DFT results

Crystal & System & Theory & Remark & d(C–H) [Å] & Length of the shortest carbon–carbon bond [Å] & Upper end of the C–C bond-length range [Å] \\
\hline
diamond(100)-2×1, clean, symmetric-dimer model & surface C atom (bonded to H and 3 C; 0.1 Å above the adsorbate-free surface's top heavy atom) beside reacted AlMe2Cl (split into CH2AlCl (on C), CH3 (on C) and H (on C)), θ = 0.99 nm⁻² & r2SCAN+rVV10 & other products may be lower & 1.09 & 1.53 & 1.63 \\